Q: What does rVV10 give for Zr₃NbTe₈ [No. 166]?
A: The bulk modulus K is 29 GPa.

Task: estimate the r²SCAN+D3(BJ) result for In₂Ga₂TeSe₂S [No. 6].
Answer: bulk modulus K 26 GPa

Q: What does PBEsol give for Ti₄AuGaC₂ [No. 187]?
A: The bulk modulus K is 163 GPa.

Task: estimate the PET-OMAD-S (machine-learned potential) result for W₃SiGe₅ [No. 5].
Answer: bulk modulus K 192 GPa

Q: What does PBEsol give for CrGe₂ [No. 62]?
A: The bulk modulus K is 160 GPa.

Q: What does PBEsol give for Pd4AuCu [P4/mmm]?
A: The bulk modulus K is 194 GPa.

Task: estimate the rVV10 result for AsSeCl [No. 156].
Answer: bulk modulus K 33 GPa

Task: estimate the PBEsol result for MnFe₈ [No. 139].
Answer: bulk modulus K 230 GPa

Task: estimate the PBEsol result for Hf₂TiCrN₄ [No. 119].
Answer: bulk modulus K 267 GPa

Task: estimate the PBEsol result for TaWMo3 [I4mm].
Answer: bulk modulus K 276 GPa

Q: What does PBEsol give for Y₂Ag₂Mg₃ [No. 12]?
A: The bulk modulus K is 58 GPa.

Q: What does PET-OMat-S (machine-learned potential) give for Ba3SnCl2 [Immm]?
A: The bulk modulus K is 18 GPa.

Task: estimate the PET-MAD-S 1.6 (machine-learned potential) result for Sr6N2BiSb [Fm-3m].
Answer: bulk modulus K 48 GPa

Task: estimate the PBEsol result for Sc₄FeAl₃ [No. 123].
Answer: bulk modulus K 92 GPa

Task: estimate the r2SCAN result for Y₄BSe₂S [No. 65].
Answer: bulk modulus K 82 GPa

Q: What does r2SCAN give for FePt3Cu2 [Cmmm]?
A: The bulk modulus K is 215 GPa.

Q: What does SevenNet-l3i5 (machine-learned potential) give for Y3Cu4Zn2 [C2/m]?
A: The bulk modulus K is 75 GPa.

Task: estimate the PBEsol result for Cu₃In [No. 71].
Answer: bulk modulus K 134 GPa

Task: estimate the PBEsol result for CaMgGa3 [I-4m2].
Answer: bulk modulus K 54 GPa

Q: What does PET-MAD-S 1.6 (machine-learned potential) give for Hf₅C₄N [No. 12]?
A: The bulk modulus K is 225 GPa.

Q: What does PET-OMat-S (machine-learned potential) give for Hf₄AlC₃ [No. 194]?
A: The bulk modulus K is 169 GPa.

Task: estimate the PBEsol result for ZrPtPdIn [No. 216].
Answer: bulk modulus K 170 GPa

Task: estimate the PET-OMat-S (machine-learned potential) result for Nb₅Cr₄Fe [No. 123].
Answer: bulk modulus K 192 GPa

Task: estimate the EAM (force field) result for Ta₈Mo [No. 139].
Answer: bulk modulus K 198 GPa